Calculated properties

Crystal & Space group & Functional & Average volume per atom [Å3/atom] \\
\hline
ordered HgTe0.25Se0.75 & P-43m & DFT-LDA & 29.6 \\